Simulation summary

Calculations on argon diffusion along the CSL heterointerface of Rh(111) and Al-terminated α-phase Al2O3(0001) (commensurate 3:1 interface supercell, rotated 30°, Al2O3 strained -2.2%/-2.2%) with RPBE (remark: the same calculation in r2SCAN missed its lab check; an idealized interface; the cell's two interfaces act on each other across the thin layer) yield an energy penalty for substitutional occupancy by Ar relative to its most stable state there of 1.22 eV and an energy of the Ar_Rh–V_Rh pair relative to the most stable Ar state there of 0.00 eV.